Simulation summary

r2SCAN run on Co substituting for Rh at the Σ5 (310)[001] symmetric tilt grain boundary in RhAl with the CsCl structure, substituting on the most compressed Rh site, one solute atom per 0.84 nm² (remark: not checked against measurements) finished: energy of the segregated solute minus that of the solute on a substitutional site in bulk RhAl = 0.03 eV